First-principles data

Formula & Space group & Case & Functional & Remark & Result \\
\hline
Co4Fe & C2/m, monoclinic & - & MEAM (force field) & - & G_Hill 76.22 GPa; VRH Young's modulus 203.4 GPa; Poisson's ratio (Voigt–Reuss–Hill average) 0.334; isotropic aggregate V_P 5.968 km s⁻¹; transverse wave speed c_T in a polycrystalline solid 2.977 km s⁻¹; Debye temperature from elastic constants 443.7 K \\
graphite (C) & P63/mmc & neutral C interstitial, 36-atom cell & SCC-DFTB+LJ (tight binding) & doubtful: the moment doesn't fit the electron count, so bands are partly filled on this k-mesh & net spin magnetic moment per cell 1.526 μB; largest atomic spin magnetic moment 0.283 μB \\
TiNiSn (titanium nickel stannide) & I-4m2, tetragonal & +0.75% biaxial strain in the (001) plane & PBE & - & a 4.238 Å; length of lattice vector c 5.920 Å \\
SSeW & Imm2, orthorhombic & atomically thin sheet, layer number N = 1 & LDA & - & valence band maximum below the vacuum level 5.7 eV \\